DFT results

Task: estimate the LAK on r²SCAN geometries result for a Ga atom (bonded to 4 O; 3.80 Å from the defect) at an O vacancy holding one H (charge -1; as H on metal; the missing O was bonded to 1 Ga and 3 Zn; nearest metals Ga at 1.7 Å, Zn at 2.0 Å, Zn at 2.7 Å, Zn at 3.1 Å and Zn at 3.2 Å) in In-Ga-Zn oxide (amorphous, 1:3:6 metal atomic ratio) (remark: such values missed their lab check; a learned potential made the glass; it may ionize in a larger cell; metals trap two of the electrons, and in HSE06 such forms are almost never as stable as charge +1).
Answer: ⁷¹Ga C_Q 14.9 MHz